{"compound": "gaseous Zn(C2H5)2", "method": "PBE0-D3(BJ)", "Zn-C distance (centre to ligand) [Å]": 1.941, "intrinsic atomic orbital charge on the central Zn [e]": 1.14, "Bader charge on the central Zn [e]": 0.80}